compound & space group & case & functional & result \\
\hline
Zn2PdO4 & P4122 & (210) surface & r²SCAN & surface energy 1.6 J/m2 \\
La5Ge3 & P63/mcm & compare: mixture & RPBE & volume in RPBE 31.58 Å³ per atom; formation energy in RPBE -0.697 eV per atom; largest moment on an atom in RPBE 0.05 μB \\
Gd8Ti7O24 & P-1 & - & r²SCAN & net magnetic moment 1.3 μB/atom \\
Cu2Te2Se & P-1 & - & r²SCAN & net magnetic moment 0.0 μB/atom \\
LiSr3CdAsS3 & R3m & neutral S monovacancy, S-rich & r²SCAN & formation energy 4.2 eV \\
thallium silver fluoride TlAgF2 & Pnma & (101) surface & r²SCAN & ionization energy 5.2 eV \\
titanium silicide Ti3Si2 & P6_3mc & - & DFT-LDA & bulk modulus 158 GPa \\
titanium silicide Ti5Si & R32 & single copper impurity atom & r²SCAN & heat of solution of Cu -0.14 eV; heat of solution of Cu at saturation 0.21 eV; change of volume by one atom of Cu 0.3 Å³; excess of the heat at saturation over that from the element 0.35 eV \\
rubidium silver bismuth fluoride RbAg7Bi8F32 & P4/mmm & - & r2SCAN0 & net magnetic moment 0.0 μB/atom \\
tungsten osmium nitride W2OsN & P-6m2 & (10-10) surface & GGA-PBEsol & surface energy 3.4 J/m2 \\
sodium scandium indium selenide NaSc3In2Se6 & Cmcm & - & r²SCAN & volume 25 Å³/atom \\
hafnium iron antimonide Hf5FeSb2 & I4/mcm & - & r²SCAN & largest atomic moment 2.52 μB; magnetisation 0.18 T; size of the spin polarisation at Fermi level 15 %; lead of parallel spins over the best other order 9 meV per magnetic atom \\
zirconium telluride Zr7Te12 & P3m1 & - & r²SCAN & formation energy -1.0 eV/atom \\
barium strontium gold oxide Ba4SrAu2O8 & I4/mmm & - & HSE & calculated band gap 2.8 eV \\
CuBeP & P4/nmm & - & r²SCAN & bulk modulus 123 GPa \\
SrSbO3 & P2_1/c & - & DD-RSH-CAM with spin-orbit coupling & calculated excess of the least direct gap over the band gap by DD-RSH-CAM 0.92 eV \\